DFT results

Compound  Symmetry  System  Method  Density of states within about 0.4 eV of the Fermi level [states/eV per atom]
Ni4GeSi  P4mm  neutral Si vacancy, 24-atom cell  TM  0.587
V3Ni  Pm-3n  W substituting for Ni, 1 in 8  LDA  1.249